First-principles data

Calculations on Ca2Hf3ZrC4O2 (space group Pmma) with r2SCAN meta-GGA yield a theoretical density of 8.37 g/cm³, a decomposition energy (negative if stable) of 94 meV atom⁻¹, an energy of cohesion of 7.11 eV per atom and a density of states at the Fermi level of 0.10 per eV per atom. With r2SCAN meta-GGA, we obtain for hexagonal CaPtSn (space group P6̄2m, no. 189) a theoretical density of 8.88 g/cm³, a decomposition energy (negative if stable) of 41 meV atom⁻¹, an energy of cohesion of 4.62 eV per atom and a density of states at the Fermi level of 0.39 per eV per atom.